Calculated properties

According to PBEsol ΔSCF on r2SCAN+rVV10 geometries, a surface Ru atom (bonded to 6 Al and 4 Ru, and to W and Cl of the adsorbate; 0.2 Å above the adsorbate-free surface's top heavy atom; one of 2 alike) beside reacted WCl5 (split into Cl3W (on Al and Ru) and 2 × Cl (on Al and Ru)) on bare RuAl(110) (coverage 1.00 per nm²) (remark: its lab check passed, but had no case like this; other products may be lower) has a ΔEB(Ru 3d5/2) relative to the substrate line of 0.76 eV.
At the DFT-r2SCAN level, a Zn atom (bonded to 4 O; 1.91 Å from the defect) at an O vacancy (charge +2; the missing O was bonded to 2 In and 2 Zn; nearest metals Zn at 1.9 Å, In at 2.2 Å, In at 2.3 Å, Zn at 2.6 Å and Ga at 3.2 Å) in In-Ga-Zn oxide (amorphous, 5:1:6 metal atomic ratio) (remark: not checked against measurements; a learned potential made the glass; without the cell's charged background, about 0.2 eV higher per unit of positive charge; with the core hole its sign may differ) shows an initial-state Zn 1s core-level shift (CLS) from the mean Zn binding energy in the defect-free film of 0.06 eV and an initial-state chemical shift of the Zn 1s XPS binding energy from the same atom's defect-free value of 0.24 eV.
At the scalar-relativistic r2SCAN level, the isolated neutral Si–Ti diatomic system (lowest-energy spin-unrestricted solution found) shows a ⟨S²⟩ at 0.45 Å of 2.01, a ⟨S²⟩ at 0.5 Å of 2.01, a ⟨S²⟩ at 0.6 Å of 2.01, a ⟨S²⟩ at 0.7 Å of 2.01, a ⟨S²⟩ at 0.8 Å of 6.03 and a ⟨S²⟩ at 0.9 Å of 2.79.
According to PBE0-D3(BJ), the gas-phase reaction Al(NEtMe)3 → Al(NHMe)(NEtMe)2 + C2H4 (remark: not checked against measurements) has a reaction enthalpy change, ΔH_rxn (298 K) of 89.9 kJ mol⁻¹ and a reaction entropy at 298 K and 1 bar of 172 J/(mol K).
At the a collision-limit estimate on CCSD(T)//PBE0-D3(BJ) level, the gas-phase reaction Ni(CO)3(OH2) → Ni(CO)3 + H2O (remark: not checked against measurements; at the collision or kT/h limit) shows a maximum possible log10 k∞ at 200 °C, k∞ in s⁻¹ of 13.0, a maximum possible log10 k∞ at 300 °C, k∞ in s⁻¹ of 13.1 and a maximum possible log10 k∞ at 400 °C, k∞ in s⁻¹ of 13.1.
At the LAK on r2SCAN geometries level, a Zn atom (neighbours O at 1.87, 1.90, 1.96 and 2.12 Å; H at 1.79 Å; nearest metal In at 3.06 Å; 1.79 Å from the defect) at interstitial H (charge 0; as H on metal; nearest metals Zn at 1.8 Å, In at 2.1 Å, In at 2.7 Å, Ga at 3.2 Å and In at 3.5 Å) in a-InGaZnO₄ model prepared by cooling at 270 K/ps (remark: a learned potential made the glass; the structure isn't a minimum in HSE06; the isotropic part lacks core polarization; this form is never the stable one in HSE06) shows an isotropic part of the ⁶⁷Zn hyperfine interaction of -59.0 MHz, a principal ⁶⁷Zn HFCC (smallest in magnitude) of -42.8 MHz, an intermediate-magnitude principal component of the zinc-67 hyperfine interaction of -53.6 MHz and a largest-magnitude principal value of the ⁶⁷Zn hyperfine tensor of -80.6 MHz.
According to transition-state theory on r2SCAN+rVV10, the reaction Si-O + HF → Si-F + H-O of one molecule with one Si-O bond in organosilica glass (SiCOH) with Si:CH3 = 3:1 (model composition Si₃₀C₁₀O₅₅H₃₀) (one bond chosen as representative, 1.6 Å long, coordination 4 O at the attacked Si and 2 Si at the leaving O, angle at that O 164°) (remark: not checked against measurements; the glass is a bond-switching model; the highest of 2 saddles; a higher saddle may lie on the way; no tunnelling or back reaction) has a common logarithm of the preexponential factor A in s⁻¹ (T = 900 °C, zero-point contribution included) of 12.0.
According to PBE0-D3(BJ)//ωB97X-D3(BJ), the reaction TiF₃(OH)(g) + e⁻ → TiF₂(OH)⁺(g) + F⁻(g) + e⁻ (remark: not checked against measurements) has a thermochemical threshold at 0 K of 11.00 eV.
According to r2SCAN+rVV10, wurtzite GaN with Li on 12.5% of the cation sites and Nb on 12.5% of the cation sites (stress-free, one quasi-random Ga36Li6Nb6N48 cell, uniform polarization reversal through the layered hexagonal structure) (remark: not checked against measurements) has a ferroelectric switching barrier of 209.2 meV per formula unit, a ΔE(reversed − initial), same dopant site occupancy of -11.8 meV per formula unit and a ½ΔP on switching, c-axis component of 116.7 μC/cm2.
At the LAK on r2SCAN geometries level, an O atom (bonded to 2 In and 2 Zn; 3.78 Å from the defect) at interstitial H (charge -1; as a hydroxyl; nearest metals Zn at 2.3 Å, Ga at 2.3 Å, Zn at 2.6 Å, Zn at 2.7 Å and In at 2.7 Å) in In-Ga-Zn oxide (amorphous, 4:2:3 metal atomic ratio) (remark: such values missed their lab check; a learned potential made the glass; metals trap two of the electrons, and in HSE06 such forms are almost never as stable as charge +1) shows an electric quadrupole coupling constant C_Q of the O-17 nucleus of 1.24 MHz.
At the CCSD(T)//PBE0-D3(BJ) level, the gas-phase reaction MgH2 + NH3 → MgH(NH2) + H2 (remark: not checked against measurements) shows a reaction enthalpy change, ΔH_rxn (298 K) of -50.7 kJ mol⁻¹.
At the HSE06-D3(BJ)//r2SCAN+rVV10 level, the reaction [C5H7O2]* + Ru(tmm)(CO)3 → [C5H7O2]Ru(tmm)(CO)2* + CO (Ru(tmm)(CO)3 = tricarbonyl(trimethylenemethane)ruthenium) at a full inhibitor layer of acetylacetone (enol) (bound by Hacac + OH* → C5H7O2* + H2O; 3.0 per nm²), less one molecule per cell, on hydroxylated monoclinic ZrO2(-111), with 4.5 bridging OH per nm² (1.33 nm² cell) (remark: not checked against measurements; the reference layer relaxed to a lower form) shows a ΔE_rxn (separated reactants → adsorbed products) of 1.15 eV and a reaction energy between isolated reactants and isolated products of 0.96 eV.
According to r2SCAN with half a core hole, an O atom (neighbours Zn at 1.95 Å (which has 4 O), Zn at 1.96 Å (4 O), In at 2.16 Å (6 O), In at 2.51 Å (5 O)) in In-Ga-Zn oxide (amorphous, 2:1:2 metal atomic ratio) (sample 3, generated by quenching, no defect introduced, smeared by 1 eV, energy axis anchored to the peak position measured for ZnO) (remark: such values missed their lab check; a learned potential made the glass) has a X-ray absorption onset E_onset at the O K edge (0.25 Mb criterion) of 531.14 eV, a center of gravity of the O K-edge absorption from 528 to 548 eV of 538.65 eV, an energy position of peak 1 of 4 in the O K-edge X-ray absorption near-edge structure of 533.8 eV, an E_peak (O K-edge XAS, 2nd of 4 peaks) of 536.7 eV, an O K-edge absorption peak energy (3rd of 4 peaks) of 540.4 eV and a position of the 4th of 4 absorption peaks at the O K edge of 545.9 eV.
At the DFT-HSE06 level, missing oxygen atom in amorphous In-Ga-Zn oxide with In, Ga and Zn in the atomic ratio 3:1:2 (number of atoms: 168, sample index: 5, Fermi level: CBM, reference: ½O₂) (remark: a learned potential made the glass; not checked against measurements; the highest saddle's energy is only estimated) shows a combined formation (lowest) and long-range migration energy, E_f + Eb, in the +2 charge state of 2.96 eV.
At the harmonic transition-state theory on rev-vdW-DF2 level, breakdown of Co(CO)₄ already adsorbed on Co/Si-terminated CoSi(100) into Co(CO)₃* and CO* (remark: this method missed its lab check on barriers; it probably has a faster way to split; no saddle was found on the path; a reactant or product has no intact minimum) shows a log₁₀(k_−1/s⁻¹), reverse step, per site with θ = 1 for each reacting adsorbate, T = 300 °C of -1.2.
According to ωB97M-V//ωB97X-D3(BJ), the gas-phase reaction e + SnCl₂(C₂H₄) → SnCl(C₂H₄) + Cl⁺ + 2e (remark: not checked against measurements) has a thermochemical threshold at 0 K of 16.77 eV.
At the transition-state theory on r2SCAN+rVV10 level, the etch step (*Ge)2GeF2 → the surface without it + GeF2(g) (GeF2 leaving; once the site has reacted with 1 F2) on Si₀.₅Ge₀.₅(100)(2×1) with one F per dimer atom (1.22 nm² slab cell) (remark: this method missed its lab check on barriers; one random arrangement of the alloy; the products lie above the transition state) shows a log10(k/s⁻¹) for barrier crossing at 25 °C of -11.6, a log10(k/s⁻¹) for barrier crossing at 250 °C of -0.4 and a log10(k/s⁻¹) for barrier crossing at 600 °C of 5.5.
At the DFT (LDA) level, calcium- and hafnium-codoped wurtzite GaN, with 16.7% and 16.7% of cation sites occupied, respectively ((0001) growth plane, -2% biaxial strain, disorder represented by a single quasi-random Ga₃₂Ca₈Hf₈N₄₈ supercell) (remark: not checked against measurements) shows a piezoelectrically stiffened longitudinal sound velocity along the c axis of 6.45 km/s.
At the r2SCAN + SOC + Boltzmann transport with a constant relaxation time level, LaAl4 (I4/mmm) (r2SCAN structure) (remark: the same calculation in r2SCAN missed its lab check on Hall coefficients for a constant mean free path) shows a normal Hall coefficient at 295 K (low field along a, negative for n-type conduction) of 3.26 ×10⁻¹⁰ m³/C, an initial slope dρ_H/dB of the ordinary Hall resistivity at 295 K for B ∥ c (negative if electron-like) of 6.13 ×10⁻¹⁰ m³/C and a low-field ordinary Hall constant at 295 K, averaged over field directions (positive if hole-like) of 4.22 ×10⁻¹⁰ m³/C.
At the LAK on r2SCAN geometries level, an O atom (bonded to 4 In; 2.70 Å from the defect) at interstitial H (charge -1; as a hydroxyl; nearest metals Zn at 2.5 Å, In at 2.6 Å, In at 2.7 Å, Zn at 2.8 Å and In at 2.8 Å) in amorphous In-Zn mixed oxide with a molar In-to-Zn ratio of 1:1 (remark: such values missed their lab check; a learned potential made the glass; it may ionize in a larger cell; metals trap two of the electrons, and in HSE06 such forms are almost never as stable as charge +1; includes a lasting rearrangement of the glass) shows an electric quadrupole coupling constant C_Q of the O-17 nucleus of -2.84 MHz.
According to DFT-r2SCAN, W at the Σ19 (116)[1-10] symmetric tilt grain boundary in bcc Mo (substituting for Mo 2.6 Å from the boundary plane, one solute atom per 0.61 nm²) (remark: this method missed its lab check) has a dopant or impurity segregation energy, bulk Mo substitutional site as zero (negative if trapped) of 0.01 eV.
At the r2SCAN + T-matrix and Boltzmann transport level, Co_Si in Si (defect charge +1, concentration 1e20 cm⁻³, carrier-phonon scattering not included) (remark: this method missed its lab check on dopants that give free carriers) shows a mean defect scattering rate of 1 THz phonons of 0.12 ns⁻¹, a mean defect scattering rate of 1.5 THz phonons of 0.66 ns⁻¹, a mean defect scattering rate of 2 THz phonons of 2.4 ns⁻¹, a mean defect scattering rate of 3 THz phonons of 72 ns⁻¹, a mean defect scattering rate of 4 THz phonons of 110 ns⁻¹ and a mean defect scattering rate of 6 THz phonons of 99 ns⁻¹.
According to TASK, an O vacancy with added NH near the a-SiO₂/a-InGaZnO₄ interface (at a depth of 3.3 Å in amorphous InGaZnO₄ from interface 1) (remark: one site in one model; a metastable level in HSE06; the glass itself may hold the carrier; the same calculation in HSE06 missed its lab check) has a Fermi level above the amorphous InGaZnO₄ VBM at which charge states +1 and 0 have equal formation energy of 0.25 eV.
At the DFT-HSE06 level, Be_Sn in α-SnO shows a nearest-neighbor Be-O distance (charge state 0) of 1.59 angstrom and a distance of the Be atom from the lattice site, charge 0 of 1.10 angstrom.